DFT results

When an O atom (of a hydroxyl; neighbours Zn at 1.95 Å (which has 4 O), Zn at 2.07 Å (4 O), In at 2.35 Å (6 O); H at 0.969 Å; 0.97 Å from the defect) at interstitial H (charge +1; as a hydroxyl; nearest metals Zn at 2.4 Å, Zn at 2.5 Å, In at 2.7 Å, Ga at 3.5 Å and In at 3.6 Å) in amorphous InGaZnO4 of low density (5.24 g/cm³) (1 eV broadening, energy scale calibrated to ZnO's measured peak) is calculated with LAK with a full core hole on r2SCAN geometries (remark: not checked against measurements; a learned potential made the glass), the O K-edge σ_abs at peak 1 of 2 is 1.18 Mb and the oxygen K-edge photoabsorption cross section at peak 2 of 2 is 1.12 Mb.